Calculated properties

Within HSE06, kesterite-type SnCu2MgSe4 is found to have a volume per atom of 24.3 Å³/atom.

Within r2SCAN, Zn3HgBe2Te6 [P3m1] is found to have a density ρ of 5.903 g/cm^3, a mean nearest-neighbour (NN) spacing of 2.575 angstrom, a unit-cell parameter a of 4.258 angstrom, a length of lattice vector c of 21.14 angstrom and a ⟨dNN⟩ (Be site, 4-fold coordination) of 2.541 angstrom.

Within vdW-DF-C09, TaSnTiSe6 [P3m1] (biaxially strained by +2% in the (10-10) plane) is found to have a mean density of states in a window of roughly ±0.2 eV centred on EF of 0.338 states/eV per atom.

AlGaN2 [R3m] (biaxially strained by -1% in the (0001) plane) was studied in SCAN, where its strain-induced change in total energy equals 3.899 meV atom⁻¹ and its mean in-plane stress (negative in compression) equals -5.530 GPa.

Bi3SbO8 [P-1] was studied in MACE-MPA-0 (machine-learned potential), where its vt (polycrystal) equals 2.421 km s⁻¹ and its Debye characteristic temperature from elastic data equals 325.5 K.

Bi3Rh4Mn4Sb [P-43m] was studied in AM05, where its mean density of states in a window of roughly ±0.4 eV centred on EF equals 0.720 states/eV per atom, its electron spin polarization in an energy window around EF equals 4.01 % and its maximum site-projected spin moment equals 3.758 μ_B.

CrB-type YSi [Cmcm] was studied in HSE06, where its volume per atom equals 21.6 Å³/atom.

B3 MgTe (biaxially strained by +2.4% in the (001) plane) was studied in DD-RSH-CAM, where its calculated energy gap equals 3.43 eV. When unstrained MgTe (zincblende, F-43m) is measured, the band gap is 3.4 eV (direct, low temperature).

Within rev-vdW-DF2, Mn2Ge [P6_3/mmc] (biaxially strained by +0.5% in the (0001) plane) is found to have a net magnetization of 1.41 μ_B/atom.

Al2Ga2N3P [P3m1] was studied in LDA, where its volume per atom equals 12.5 Å³/atom.

Within PET-OMat-S (machine-learned potential), HgNiRhSc [F-43m] is found to have a volume per atom of 16.2 Å³/atom.

Mo3NbW [R3m] was studied in PBEsol, where its basal-plane resistivity scaling figure of merit (ρ0λ) equals 8.184 10⁻¹⁶ Ω m², its ρλ product along [001] equals 7.174 10⁻¹⁶ Ω m², its Poisson's ratio (Voigt–Reuss–Hill average) equals 0.303, its polycrystalline longitudinal sound velocity equals 6.039 km s⁻¹, its vt (polycrystal) equals 3.211 km s⁻¹ and its Debye characteristic temperature from elastic data equals 425.9 K.